DFT results

Task: estimate the OFR2 result for hexagonal NiPdSi (P-62m).
Answer: formation energy per atom -0.5 eV atom⁻¹

Task: estimate the HSE06 hybrid DFT result for trigonal PdAuIn2 (P-3m1) (remark: doubtful: it includes the strain energy of another functional's geometry).
Answer: formation energy per atom -0.4 eV atom⁻¹

Task: estimate the DFT (PBEsol) result for monoclinic ordered Ba0.25Sr0.75Ir (Pm).
Answer: formation energy per atom -0.2 eV atom⁻¹

Task: estimate the DFT (PBEsol) result for monoclinic NbV2S6 (Cm) (remark: doubtful: it includes the strain energy of another functional's geometry).
Answer: formation energy per atom -1.1 eV atom⁻¹

Q: What does HSE06 hybrid DFT give for Ca5PdAu4 (P4/mmm) (remark: doubtful: it includes the strain energy of another functional's geometry)?
A: The formation energy per atom is -0.7 eV atom⁻¹.

Q: What does r2SCAN meta-GGA give for monoclinic ordered CuAlSTe0.25Se0.75 (Pm)?
A: The formation energy per atom is -0.7 eV atom⁻¹.

Q: What does SevenNet-0 (machine-learned potential) give for orthorhombic Cs2AgCuO4 (Amm2)?
A: The formation energy per atom is -0.9 eV atom⁻¹.

Q: What does DFT (PBEsol) give for tetragonal CuZrP2 (P4/nmm)?
A: The formation energy per atom is -0.9 eV atom⁻¹.

Task: estimate the r2SCAN meta-GGA result for rhombohedral Ba2Pd6GaAs (R-3m).
Answer: formation energy per atom -0.7 eV atom⁻¹

Task: estimate the r2SCAN+rVV10 result for RhNi3Se8 (P-3m1).
Answer: formation energy per atom -0.4 eV atom⁻¹

Q: What does SevenNet-0 (machine-learned potential) give for trigonal Ba3TaTi2O9 (P-3m1)?
A: The formation energy per atom is -3.1 eV atom⁻¹.

Q: What does SG4 give for cubic Ti3Ga (Pm-3m)?
A: The formation energy per atom is -0.4 eV atom⁻¹.

Task: estimate the PET-MAD-S 1.6 (machine-learned potential) result for orthorhombic barium magnesium fluoride (Cmc2_1).
Answer: formation energy per atom -4.1 eV atom⁻¹

Task: estimate the r2SCAN+rVV10 result for CsLi2BiBr6 (R-3).
Answer: formation energy per atom -1.6 eV atom⁻¹

Measurements on SrAl2O4 (α, P21) find a formation enthalpy of -2338.9 kJ/mol (298 K).
Task: estimate the DFT (PBEsol) result for monoclinic strontium aluminate (C2).
Answer: formation energy per atom -3.1 eV atom⁻¹

Q: What does r2SCAN+SOC give for rhombohedral BaIrRh2In4 (R-3m) (remark: doubtful: it includes the strain energy of another functional's geometry)?
A: The formation energy per atom is -0.4 eV atom⁻¹.

Task: estimate the SevenNet-0 (machine-learned potential) result for rhombohedral ordered Ga0.75Al0.25As0.75Sb0.25 (R3m).
Answer: formation energy per atom -0.3 eV atom⁻¹

Task: estimate the PET-OMAD-S (machine-learned potential) result for monoclinic ordered In0.5Ga2.5AlNP3 (Cm).
Answer: formation energy per atom -0.3 eV atom⁻¹

Task: estimate the HSE06 hybrid DFT result for tetragonal silver metaborate (I-42d).
Answer: formation energy per atom -1.5 eV atom⁻¹

Q: What does MS-PBEl give for orthorhombic Fe5Al3 (Cmmm) (remark: doubtful: it includes the strain energy of another functional's geometry)?
A: The formation energy per atom is -0.2 eV atom⁻¹.

Task: estimate the DFT-LDA result for tetragonal Pt5Cu4 (I4/mmm) (remark: doubtful: it includes the strain energy of another functional's geometry).
Answer: formation energy per atom 0.0 eV atom⁻¹

Task: estimate the DFT (PBEsol) result for orthorhombic ScAgHfSe4 (Imma).
Answer: formation energy per atom -1.2 eV atom⁻¹

Q: What does r2SCAN meta-GGA give for tetragonal aluminum monoxycarbide (I-42d)?
A: The formation energy per atom is -1.5 eV atom⁻¹.

Task: estimate the r2SCAN+D3(BJ) result for PdBr3 (C2/m).
Answer: formation energy per atom -0.5 eV atom⁻¹

Task: estimate the r2SCAN meta-GGA result for Zr2NbTe6 (C2/m) (remark: doubtful: it includes the strain energy of another functional's geometry).
Answer: formation energy per atom -0.8 eV atom⁻¹

Q: What does DFT-LDA give for RuGeSi (P4/nmm) (remark: doubtful: it includes the strain energy of another functional's geometry)?
A: The formation energy per atom is -0.3 eV atom⁻¹.

Q: What does r2SCAN meta-GGA give for tetragonal Sc3PdNi2 (P4/mmm)?
A: The formation energy per atom is -0.6 eV atom⁻¹.

Q: What does r2SCAN meta-GGA give for triclinic Zn2Cd4S5Se (P1)?
A: The formation energy per atom is -0.9 eV atom⁻¹.

Q: What does AM05 give for monoclinic Ta2Re3W2 (Cm) (remark: doubtful: it includes the strain energy of another functional's geometry)?
A: The formation energy per atom is -0.1 eV atom⁻¹.

Task: estimate the DFT (PBEsol) result for Rb2Cu2ZrS4 (C2/m).
Answer: formation energy per atom -1.1 eV atom⁻¹

Q: What does SOGGA give for Pt2NiGe4 (R-3m) (remark: doubtful: it includes the strain energy of another functional's geometry)?
A: The formation energy per atom is -0.4 eV atom⁻¹.

Task: estimate the r2SCAN meta-GGA result for monoclinic ordered TaSe0.75S1.25 (Cm) (remark: doubtful: it includes the strain energy of another functional's geometry).
Answer: formation energy per atom -1.1 eV atom⁻¹